Calculated properties

Q: What does HSE06 hybrid DFT give for the 2p3/2 core orbital of aluminum in Al2Ru in Fddd, #70?
A: The core-level binding energy referenced to the VBM is 72.66 eV.